r²SCAN gives NaPt3SbTe5 (#8) a calculated least direct gap of 0.49 eV.